Within r2SCAN meta-GGA, CoNi3Si8 (Pm-3m) is found to have a real part of the dielectric constant at a wavelength of 633 nm of 10 and an absorptive part ε2 of the complex permittivity for 633 nm light of 8.8.
Within r2SCAN meta-GGA, PtPd3Sr2Sb4 (P-4m2, No. 115) is found to have an electronic density of states N(EF) with SO coupling of 0.41 per eV per atom.
Within r²SCAN+rVV10, CuCa2Sb2 (Cmc2_1, No. 36) is found to have a ρλ along the worst axis of 51.2 ×10⁻¹⁶ Ω m².
Within r2SCAN meta-GGA, Al3In8Ba3 (C2/m, No. 12) is found to have a spectral width of the hyperbolic regime of 0.00 eV and an average interband ε₂ between 800 and 2500 nm of 43.